Calculated properties

With LDA+SOC, we obtain for 1T-NbS2 [P-3m1] a density of states within about 0.4 eV of the Fermi level of 0.539 states/eV per atom.

With DFT (PBEsol), we obtain for PbGe2Se3 [Cmcm] a density of states within about 0.4 eV of the Fermi level of 0.225 states/eV per atom and a highest zone-centre vibration of the computed cell of 166.8 cm⁻¹.

With rVV10, we obtain for Cl(S) (site 1 of 4) in TaSn3S8 [P2/m] (1 in 16) a density of states within about 0.4 eV of the Fermi level of 0.318 states/eV per atom.

With rev-vdW-DF2, we obtain for Zn(In) in La4InTe3 [I4/mmm] (1 in 4) a density of states within about 0.4 eV of the Fermi level of 0.500 states/eV per atom.

Calculations on Ni3N [P6322] with AM05 yield a density of states within about 0.4 eV of the Fermi level of 0.723 states/eV per atom.

With rev-vdW-DF2, we obtain for Al(Sn) (next to 3 S and 3 Te) in ordered SnS1.5Te0.5 [P3m1] (1 in 8) a density of states within about 0.4 eV of the Fermi level of 0.264 states/eV per atom.

With r2SCAN+rVV10, we obtain for Cl substituting for S (site 1 of 3) in Ti3InS6 [P-3m1] (1 in 24) a density of states within about 0.4 eV of the Fermi level of 0.434 states/eV per atom.

Calculations on Sc4Pt3Ge [Pmm2] with r2SCAN+rVV10 yield a density of states within about 0.4 eV of the Fermi level of 0.643 states/eV per atom.

With DFT (PBEsol), we obtain for In2AlAs2Sb [C2/m] a density of states within about 0.4 eV of the Fermi level of 0.440 states/eV per atom.

With r2SCAN meta-GGA, we obtain for Pt(Ta) in L12 TaRh3 (1 in 8) a density of states within about 0.4 eV of the Fermi level of 0.748 states/eV per atom.

With SG4, we obtain for Co(Pd) in ZrRhPdAu [Pmmm] (1 in 8) a density of states within about 0.4 eV of the Fermi level of 0.145 states/eV per atom.

Calculations on Ag(Mg) in Mg2Pt6B [Fm-3m] (1 in 8) with HISS yield a density of states within about 0.4 eV of the Fermi level of 0.373 states/eV per atom.

Calculations on Cs2PdAuO4 [Amm2] with r2SCAN meta-GGA yield a density of states within about 0.4 eV of the Fermi level of 0.548 states/eV per atom.

With HISS, we obtain for Ga(Au) (site 4 of 5) in Pt3Au12Ag [P4/mmm] (1 in 24) a density of states within about 0.4 eV of the Fermi level of 0.210 states/eV per atom.

Calculations on L12 TiAl3 [Pm-3m] with HSE12s yield a density of states within about 0.4 eV of the Fermi level of 0.448 states/eV per atom.

Calculations on ScCu2Si [Cmcm] with r2SCAN meta-GGA yield a density of states within about 0.4 eV of the Fermi level of 0.414 states/eV per atom.

With HSE06 hybrid DFT, we obtain for Sc(i)^0 in Sc5Sb4Bi [Immm] (30-atom cell) a density of states within about 0.4 eV of the Fermi level of 0.323 states/eV per atom.

Calculations on Ge(Mo)^0 in Nb3Mo3SnGe [R3] (32-atom cell) with r2SCAN meta-GGA yield a density of states within about 0.4 eV of the Fermi level of 0.529 states/eV per atom.

With HSE06 hybrid DFT, we obtain for V(Al)^0 in Hf2TaAlC3 [R3m] (28-atom cell) a density of states within about 0.4 eV of the Fermi level of 0.252 states/eV per atom.

With DFT-LDA, we obtain for Ca(Ag)^0 in Ca2Ag [Pnma] (24-atom cell) a density of states within about 0.4 eV of the Fermi level of 0.898 states/eV per atom.

With HSE06 hybrid DFT, we obtain for V(N)^0 (site 1 of 7) in Ga3Al5N7As [Cm] (32-atom cell) a density of states within about 0.4 eV of the Fermi level of 0.077 states/eV per atom.

With mBEEF, we obtain for an atomically thin sheet of Ti2MnTe6 a density of states within about 0.4 eV of the Fermi level of 0.374 states/eV per atom, a spin polarisation near the Fermi level of 48.18 % and a largest spin moment on one atom of 3.568 μB.

With TASK, we obtain for Ga(Ru)^0 in RuPtGa2 [P4/mmm] (32-atom cell) (remark: doubtful: the average over energy may be far from the value at the Fermi level itself, and can even change the other way) a density of states within about 0.4 eV of the Fermi level of 0.309 states/eV per atom.

With optB86b-vdW, we obtain for a neutral V-on-Ni antisite (site 1 of 3) in VNi7 [P-6m2] (24-atom cell) a density of states within about 0.4 eV of the Fermi level of 1.272 states/eV per atom.